Computed values

Within DFT (r2SCAN), Pt5Rh4Ti4 (I4/m, tetragonal) is found to have a Bader volume averaged over Ti sites of 8.9 Å^3, a Bader volume averaged over Rh sites of 16.6 Å^3 and a Bader volume averaged over Pt sites of 18.1 Å^3. Within DFT (r2SCAN), Ga3MgSr2Ge4 (P-4m2, tetragonal) is found to have a Bader volume averaged over Sr sites of 20.1 Å^3, a Bader volume averaged over Mg sites of 7.4 Å^3, a Bader volume averaged over Ga sites of 19.9 Å^3 and a Bader volume averaged over Ge sites of 28.7 Å^3. Within r²SCAN+U, VW3P6O24 (P1, triclinic) is found to have a Bader volume averaged over V sites of 7.8 Å^3, a Bader volume averaged over W sites of 9.6 Å^3, a Bader volume averaged over P sites of 2.8 Å^3 and a Bader volume averaged over O sites of 16.0 Å^3. Zn4IrMn (Cmcm, orthorhombic) was studied in DFT (r2SCAN), where its Bader volume averaged over Mn sites equals 12.0 Å^3, its Bader volume averaged over Ir sites equals 20.4 Å^3 and its Bader volume averaged over Zn sites equals 12.5 Å^3.